{"formula": "O/Pt(1 ML)/Ru(0001) (3 L O2 dosed at 350 K)", "xc": "kinetic Monte Carlo on the mean of r2SCAN and BEEF-vdW", "O coverage [ML]": 0.00}